Computed values

## Cl substituting for Si at the Σ9 (221)[1-10] symmetric tilt grain boundary in fluorite CoSi2, lowest-energy site, one solute atom per 1.27 nm²
DFT-r2SCAN results
minimum Cl-Co distance from the solute: 2.16 angstrom
minimum Cl-Si distance from the solute: 2.31 angstrom
QTAIM charge of the Cl solute: -0.68 e
V_Voronoi of the Cl solute: 15.3 Å³

## Cl substituting for Si at the B20 CoSi(001)/N-terminated TiN(111) coincidence interface, most stable site, solute coverage 1 atom per 1.15 nm², 6:15 coincidence cell, 0° rotation, TiN strained 1.5% and -2.4%
DFT-r2SCAN results
remark: an idealized interface, with no sites tried inside the TiN; the host has moments that may be an artifact; the interface was relaxed in a higher electronic state
minimum Cl-Co distance from the solute: 2.24 angstrom
minimum Cl-N distance from the solute: 2.49 angstrom
minimum Cl-Si distance from the solute: 2.71 angstrom
minimum Cl-Ti distance from the solute: 2.94 angstrom
QTAIM charge of the Cl solute: -0.54 e
V_Voronoi of the Cl solute: 12.2 Å³